Calculated properties

rev-vdW-DF2 gives Ir substituting for Si in Hf3Si2 (P4/mbm) (1 in 12) (remark: doubtful: it includes the strain energy of another functional's geometry) a substitutional energy of 0.7 eV.
DFT (PBEsol) predicts that the (0 0 1) facet of FeAl (Imma) (12.2-Å-thick slab) has a D(E) averaged from about 0.2 eV below to about 0.2 eV above E_F of 0.899 states/eV per atom, a spin polarization around the Fermi energy of -40.41 % and a highest spin moment of any atom of 2.127 μ_B.
DFT (PBEsol) gives the (0 1 0) facet of PtPd5GeSi2 (Amm2) (11.2-Å-thick slab) a calculated band-gap energy of 0.0 eV.
mBEEF predicts that a neutral cobalt monovacancy in Co2GaGe2 (P-3m1) (cell size N_atoms = 30) has a D(E) averaged from about 0.4 eV below to about 0.4 eV above E_F of 0.368 states/eV per atom.
HISS gives a (0001) film of Rh2Ni3 (about 10 Å thick ({111} on the underlying cubic axes), with Cu for the outermost Ni) a net spin moment of 0.3 μ_B/atom.
DFT (PBEsol) gives neutral antisite nickel on the ruthenium sublattice in RuNi6Cu (P4/mmm) (cell size N_atoms = 32) an average outward movement of the atoms coordinating the defect site of -0.013 Å and a largest atomic shift in the host crystal of 0.016 Å.
PET-MAD-S 1.6+D3(BJ) (machine-learned potential) gives ZnCN2 (R-3m) an enthalpy of formation of -0.2 eV/atom.
HSE06 hybrid DFT predicts that a neutral tellurium monovacancy in Pt2Te3 (R-3c) (cell size N_atoms = 30) has a D(E) averaged from about 0.4 eV below to about 0.4 eV above E_F of 0.396 states/eV per atom.
HSE06 hybrid DFT gives Ni2InSn3 (P42/mcm) an enthalpy of formation of -0.2 eV/atom.
r2SCAN+D3(BJ) gives antimony replacing selenium in AlSeAt (C2/m) (substituted fraction x = 1/12) a unit-cell edge length a of 15.39 Å, a b lattice parameter of 3.916 Å, a cell parameter along the c axis of 7.325 Å, a ⟨d_NN⟩ (dopant site, 3-fold coordination) of 2.623 Å and a change in cell volume per atom of 0.738 %.
EV93 predicts that the (11-20) facet of CaCu2S2 (P-3m1) (3.8-Å-thick slab) has a calculated smallest direct gap of 1.225 eV.
r2SCAN+SOC predicts that the (1 0 1) facet of MgTi2Ir2 (P4/mbm) (10.9-Å-thick slab) has a D(E) averaged from about 0.2 eV below to about 0.2 eV above E_F of 0.663 states/eV per atom.
HSE06 hybrid DFT gives a slab model of the (10-10) surface of Mg6MnGa2 (≈14-Å-thick layer, indices in the ordered crystal's lattice basis) (remark: not the ground state) a D(E) averaged from about 0.2 eV below to about 0.2 eV above E_F of 0.408 states/eV per atom, a spin polarization around the Fermi energy of -3.82 % and a highest spin moment of any atom of 4.356 μ_B.
DFT (PBEsol) gives a (0001) film of InSn3 (about 11 Å thick, with Al for the outermost In) a nearest-neighbor distance averaged over all atoms of 3.157 Å, a distance between the outermost atomic planes of 8.228 Å and a substituent–host nearest-neighbor distance in the film of 3.064 Å.
r2SCAN meta-GGA gives Cd4SeSPo2 (I-4) an enthalpy of formation of -0.6 eV/atom.
HSE06 hybrid DFT gives a (10-10) film of BaCu2Al (about 7 Å thick (on the ordered crystal's own axes), with Ag for the outermost Cu) a work function φ of 3.1 eV.